Crystal  Space group  Theory  net magnetic moment μ [μB per atom]
Ti23N30  C2/m  r²SCAN  0.0